compound	system	method	remark	result
reaction Rh(CH2CHCHCH2)(Cp)* → Rh(cyclo[CCHCHCHCH])(CH2CHCHCH2)* + H* on Rh(211) precovered with 11.2 H per nm²	slab area 1.78 × 10⁻¹⁴ cm² per cell	harmonic transition-state theory on optB88-vdW//rev-vdW-DF2	the same calculation in rev-vdW-DF2 missed its lab check on clean surfaces' barriers; may be too fast, as any rise to the separated fragments isn't counted	log10 of the forward rate constant in s⁻¹ (200 °C) 7.9; log10 of the forward rate constant in s⁻¹ (300 °C) 8.8; log10 of the forward rate constant in s⁻¹ (400 °C) 9.4; log10 of the reaction probability per collision from the gas (300 °C, if the layer doesn't block it) 0.0
the reaction CH3CH2I* → CH3CHI* + H* on Mo(110) precovered with 2.3 (EtCp) per nm²	1.75 nm² cell	harmonic transition-state theory on optB88-vdW//rev-vdW-DF2	the same calculation in rev-vdW-DF2 missed its lab check on clean surfaces' barriers; may be too fast, as any rise to the separated fragments isn't counted; a reactant or product has no intact minimum; further bonds break past the saddle	log10 of the forward rate constant in s⁻¹ (200 °C) 1.1; log10 of the forward rate constant in s⁻¹ (300 °C) 3.0; log10 of the forward rate constant in s⁻¹ (400 °C) 4.4
reaction Ru(C2H5)Cp(CO)2* → Ru(CH3CH)Cp(CO)2* + H* on Ru(10-15) precovered with 11.8 H per nm²	slab area 1.69 × 10⁻¹⁴ cm² per cell	harmonic transition-state theory on optB88-vdW//rev-vdW-DF2	the same calculation in rev-vdW-DF2 missed its lab check on clean surfaces' barriers; may be too fast, as any rise to the separated fragments isn't counted	log10 of the forward rate constant in s⁻¹ (200 °C) 11.8; log10 of the forward rate constant in s⁻¹ (300 °C) 12.0; log10 of the forward rate constant in s⁻¹ (400 °C) 12.1; log10 of the reaction probability per collision from the gas (300 °C, if the layer doesn't block it) 0.0
IrH(CO)₄* + O* → IrH(CO)₃* + CO₂* on Ir(111) (7.4 O/nm² precoverage)	slab area 1.61 × 10⁻¹⁴ cm² per cell	harmonic transition-state theory on optB88-vdW//rev-vdW-DF2	the same calculation in rev-vdW-DF2 missed its lab check on clean surfaces' barriers; an adsorbed state may be short-lived; the barrier may be too low, as DFT didn't follow the whole path; DFT didn't follow the whole path; an earlier saddle may be higher; may be too fast, as any rise to the separated fragments isn't counted	log10 of the forward rate constant in s⁻¹ (200 °C, per site at unit coverages) 5.6; log10 of the forward rate constant in s⁻¹ (300 °C, per site at unit coverages) 6.8; log10 of the forward rate constant in s⁻¹ (400 °C, per site at unit coverages) 7.6